Simulation summary

* Pt3AgB [C2/m]: DFT-r2SCAN permittivity at 633 nm (ε1) -7.7, permittivity at 633 nm (ε2) 16